DFT-PBEsol run on tetragonal VMoN₂ (space group P4/mmm) finished: volume = 9.3 Å³ per atom